With r²SCAN, we obtain for diffusion of the Ni self-interstitial along the Σ9 (221)[1-10] symmetric tilt grain boundary in CsCl-type NiAl (remark: not checked against measurements; a path might leave an antisite behind) a migration barrier (along [1-10]) of 1.64 eV.